Simulation summary

hexagonal CrMnNi2As2 (P-62m, hexagonal), under biaxial strain of +1% in the (0001) plane / GGA-PBEsol / out-of-plane strain ε⊥ for the (0001) orientation -1.064 %
Ga2NAs (P3m1), -1.2% biaxial strain in the (0001) plane / r²SCAN / out-of-plane strain ε⊥ for the (0001) orientation 0.633 %
InGaN2 (R3m), +1.5% biaxial strain in the (0001) plane / GGA-PBEsol / out-of-plane strain ε⊥ for the (0001) orientation -0.806 %
rhombohedral La2TiFeO6 (R-3, rhombohedral), under biaxial strain of -2% in the (0001) plane / GGA-PBEsol / out-of-plane strain ε⊥ for the (0001) orientation 2.194 %
trigonal CrSe2 (P-3m1, trigonal), under biaxial strain of +0.75% in the (0001) plane / rev-vdW-DF2 / out-of-plane strain ε⊥ for the (0001) orientation -0.635 %
rhombohedral NiZnSe2 (R-3m, rhombohedral), under biaxial strain of -2.4% in the (0001) plane / GGA-PBE / out-of-plane strain ε⊥ for the (0001) orientation 2.475 %
hcp Ir (P63/mmc), +1% biaxial strain in the (0001) plane / r²SCAN / out-of-plane strain ε⊥ for the (0001) orientation -0.760 %
Li2NbOsO6 (R3), -0.8% biaxial strain in the (0001) plane / GGA-PBE / out-of-plane strain ε⊥ for the (0001) orientation 0.649 %
Sn3Si5 (R3m), +0.8% biaxial strain in the (0001) plane / DFT-LDA / out-of-plane strain ε⊥ for the (0001) orientation -0.376 %
trigonal In4TeSeS2 (P3m1, trigonal), under biaxial strain of -1.5% in the (0001) plane / PBE+D3(BJ) / out-of-plane strain ε⊥ for the (0001) orientation 1.167 %
rhombohedral Bi2RuFeO6 (R3, rhombohedral), under biaxial strain of +2% in the (0001) plane / GGA-PBEsol / out-of-plane strain ε⊥ for the (0001) orientation -3.318 %
rhombohedral BiCoO3 (R3c, rhombohedral), under biaxial strain of -2% in the (0001) plane / GGA-PBEsol / out-of-plane strain ε⊥ for the (0001) orientation 2.325 %
rhombohedral MoSTe (R3m, rhombohedral), under biaxial strain of -1.5% in the (0001) plane / PBE+D3(BJ) / out-of-plane strain ε⊥ for the (0001) orientation 0.972 %
rhombohedral WNbCSi (R3m, rhombohedral), under biaxial strain of +2.4% in the (0001) plane / r²SCAN / out-of-plane strain ε⊥ for the (0001) orientation -3.063 %
Ga4As3Sb (R3m), -0.8% biaxial strain in the (0001) plane / r²SCAN / out-of-plane strain ε⊥ for the (0001) orientation 0.343 %
trigonal WVS2Se2 (P3m1, trigonal), under biaxial strain of +2% in the (0001) plane / PBE+D3(BJ) / out-of-plane strain ε⊥ for the (0001) orientation -0.746 %